Computed values

WGeO4 (P4/mmm, no. 123), at 3 GPa; LAK; density of states within about 0.2 eV of the Fermi energy: 0.570 states/eV per atom
TaB2 (R-3m, no. 166); WC; density of states within about 0.2 eV of the Fermi energy: 0.108 states/eV per atom
W (Im-3m); DFT-r2SCAN; density of states within about 0.2 eV of the Fermi energy: 0.399 states/eV per atom; mean Fermi velocity ⟨vF⟩: 8.564 10⁵ m/s; energy per atom referenced to the Pm-3n structure: -112.0 meV per atom
Pt2PdSrO6 (Cmmm, no. 65); DFT (LDA); density of states within about 0.2 eV of the Fermi energy: 0.140 states/eV per atom